crystal & case & method & remark & result \\
\hline
amorphous In-Ga mixed oxide with a molar In-to-Ga ratio of 1:1 & In atom (bonded to 4 O; 1.82 Å from the defect) at an O vacancy with one H 3.2 Å away (charge -1; as H on metal; the missing O was bonded to 3 In and 1 Ga; the metals nearest to the vacant site are Ga at 1.7 Å, In at 1.8 Å, In at 2.5 Å, Ga at 3.6 Å and Ga at 3.7 Å) & LAK on r2SCAN geometries & such values missed their lab check, which had only other elements; a learned potential made the glass; metals trap two of the electrons, and in HSE06 such forms are almost never as stable as charge +1 & ¹¹⁵In NMR quadrupolar coupling parameter C_Q 300 MHz \\
amorphous In-Zn mixed oxide with a molar In-to-Zn ratio of 2:1 & In atom (bonded to 5 O; to 6 O without the defect; 2.57 Å from the defect) at an O vacancy holding two H (charge +2; as one H on metal and a hydroxyl; the missing O was bonded to 3 In and 1 Zn; nearest metals In at 2.1 Å, In at 2.1 Å, In at 2.6 Å, Zn at 2.9 Å and In at 3.2 Å) & LAK on r2SCAN geometries & such values missed their lab check, which had only other elements; a learned potential made the glass & ¹¹⁵In NMR quadrupolar coupling parameter C_Q 289 MHz \\
amorphous indium gallium zinc oxide with an atomic ratio of In:Ga:Zn = 3:1:1 & In atom (bonded to 5 O; 2.89 Å from the defect) at an O vacancy holding one H (charge +1; as H on metal; the missing O was bonded to 3 In and 1 Zn; nearest metals In at 2.1 Å, In at 2.2 Å, Zn at 2.2 Å, In at 2.4 Å and Ga at 2.9 Å) & r2SCAN & such values missed their lab check, which had only other elements; a learned potential made the glass & ¹¹⁵In NMR quadrupolar coupling parameter C_Q 191 MHz; quadrupolar asymmetry parameter η$_Q$ 0.07 \\
amorphous indium gallium zinc oxide with an atomic ratio of In:Ga:Zn = 4:1:1 & In atom (bonded to 4 O; 2.56 Å from the defect) at interstitial H (charge +1; as a hydroxyl; nearest metals Zn at 2.4 Å, Ga at 2.5 Å, In at 2.6 Å, In at 2.8 Å and In at 2.9 Å) & LAK on r2SCAN geometries & such values missed their lab check, which had only other elements; a learned potential made the glass & ¹¹⁵In NMR quadrupolar coupling parameter C_Q -264 MHz \\
amorphous In-Ga mixed oxide with a molar In-to-Ga ratio of 2:1 & In atom (with a share of the trapped electrons; neighbours O at 2.10, 2.29, 2.37 and 2.45 Å; H at 2.22 Å; nearest metal Ga at 2.71 Å; 1.76 Å from the defect) at an O vacancy with one H 2.8 Å away (charge -1; as H on metal; the missing O was bonded to 2 In and 2 Ga; the metals nearest to the vacant site are In at 1.8 Å, Ga at 1.9 Å, In at 2.2 Å, Ga at 2.5 Å and Ga at 3.6 Å) & LAK on r2SCAN geometries & such values missed their lab check, which had only other elements; a learned potential made the glass; metals trap two of the electrons, and in HSE06 such forms are almost never as stable as charge +1; includes a lasting rearrangement of the glass & ¹¹⁵In NMR quadrupolar coupling parameter C_Q -441 MHz; quadrupolar asymmetry parameter η$_Q$ 0.20 \\
amorphous indium gallium zinc oxide with an atomic ratio of In:Ga:Zn = 10:1:1 & In atom (bonded to 5 O; 3.16 Å from the defect) at an O vacancy (charge +2; the missing O was bonded to 3 In; nearest metals In at 1.8 Å, In at 2.4 Å, In at 2.5 Å, In at 3.2 Å and In at 3.3 Å) & r2SCAN & such values missed their lab check, which had only other elements; a learned potential made the glass & ¹¹⁵In NMR quadrupolar coupling parameter C_Q 290 MHz; quadrupolar asymmetry parameter η$_Q$ 0.67 \\
amorphous In-Zn mixed oxide with a molar In-to-Zn ratio of 5:1 & In atom (bonded to 5 O; to 6 O without the defect; 2.44 Å from the defect) at an O vacancy (charge +2; the missing O was bonded to 3 In; nearest metals In at 2.2 Å, In at 2.4 Å, In at 2.7 Å, Zn at 2.9 Å and In at 3.4 Å) & LAK on r2SCAN geometries & such values missed their lab check, which had only other elements; a learned potential made the glass & ¹¹⁵In NMR quadrupolar coupling parameter C_Q -295 MHz \\
amorphous indium gallium zinc oxide with an atomic ratio of In:Ga:Zn = 3:2:1 & In atom (bonded to 5 O; 3.70 Å from the defect) at an O vacancy (charge 0; the missing O was bonded to 1 In, 1 Ga and 1 Zn; nearest metals Zn at 1.6 Å, Ga at 1.6 Å, In at 2.2 Å, Ga at 3.2 Å and Ga at 3.7 Å) & r2SCAN & such values missed their lab check, which had only other elements; a learned potential made the glass & ¹¹⁵In NMR quadrupolar coupling parameter C_Q -115 MHz; quadrupolar asymmetry parameter η$_Q$ 0.47 \\
amorphous-phase In$_2$O$_3$ & In atom (bonded to 5 O; 3.49 Å from the defect) at interstitial H (charge +1; as a hydroxyl; nearest metals In at 2.6 Å, In at 2.7 Å, In at 3.1 Å, In at 3.3 Å and In at 3.4 Å) & LAK on r2SCAN geometries & such values missed their lab check, which had only other elements; a learned potential made the glass; includes a lasting rearrangement of the glass & ¹¹⁵In NMR quadrupolar coupling parameter C_Q 251 MHz \\
amorphous In-Zn mixed oxide with a molar In-to-Zn ratio of 1:2 & In atom (with a share of the trapped electrons; neighbours O at 2.18, 2.18 and 2.24 Å; nearest metal Zn at 2.56 Å; 1.91 Å from the defect) at an O vacancy holding one H (charge -1; as H on metal; the missing O was bonded to 2 In and 2 Zn; nearest metals Zn at 1.9 Å, In at 1.9 Å, Zn at 2.4 Å, In at 2.6 Å and Zn at 3.0 Å) & LAK on r2SCAN geometries & such values missed their lab check, which had only other elements; a learned potential made the glass; it may ionize in a larger cell; metals trap two of the electrons, and in HSE06 such forms are almost never as stable as charge +1 & ¹¹⁵In NMR quadrupolar coupling parameter C_Q 418 MHz; quadrupolar asymmetry parameter η$_Q$ 0.55 \\